formula, symmetry, theory, remark, DD-r2SCANH minimum direct gap minus fundamental gap [eV]
GeMoSi₂Te₃O₂F₁₆, No. 5, DD-r2SCANH with spin-orbit coupling, -, 0.00
Al2SbAs, I-42d, DD-r2SCANH with spin-orbit coupling, -, 0.00
Cs2GaTaSe4S, C2, DD-r2SCANH with spin-orbit coupling, -, 0.00
Zr4O11H6, C2, DD-r2SCANH with spin-orbit coupling, -, 0.00
AgLa₂KTe₄, No. 10, DD-r2SCANH with spin-orbit coupling, -, 0.25
ordered Ga₀.₂Al₀.₈N, No. 82, DD-r2SCANH with spin-orbit coupling, -, 0.31
TaCu₂AgTe₂S₂, No. 35, DD-r2SCANH with spin-orbit coupling, -, 0.62
In₂Zn₈O₁₁, No. 71, DD-r2SCANH with spin-orbit coupling, -, 0.09
LiC6H4O3N·H2O, P21/c, DD-r2SCANH, -, 0.15
CaIn2SnN4, Pmn21, DD-r2SCANH with spin-orbit coupling, -, 0.00
SnTi₂O₆, No. 162, DD-r2SCANH with spin-orbit coupling, -, 0.48
NaKB₂Te₂O₁₀, No. 33, DD-r2SCANH with spin-orbit coupling, -, 0.00
TaPaBaO₆, No. 149, DD-r2SCANH with spin-orbit coupling, -, 0.07
SiTeS, No. 14, DD-r2SCANH with spin-orbit coupling, -, 0.10
MgGeTeO₆, No. 163, DD-r2SCANH with spin-orbit coupling, -, 0.08
Ba2MgMoO6, Fm-3m, DD-r2SCANH with spin-orbit coupling, -, 0.06
HoLaSiO₄Te, No. 57, DD-r2SCANH, 4f levels left out, 0.04
KCuU2V2O12, P21/c, DD-r2SCANH with spin-orbit coupling, -, 0.00
zirconium(IV) nitride, No. 62, DD-r2SCANH with spin-orbit coupling, -, 0.00
In₂Ag₂SF₆, No. 227, DD-r2SCANH with spin-orbit coupling, -, 0.00
B₃ON₂F, No. 62, DD-r2SCANH, -, 0.25
CaYGaGeO6, Pm, DD-r2SCANH with spin-orbit coupling, -, 0.12
ThCa₂BrF₅, No. 166, DD-r2SCANH with spin-orbit coupling, -, 0.45
AlSbSiO₆, No. 102, DD-r2SCANH with spin-orbit coupling, -, 0.00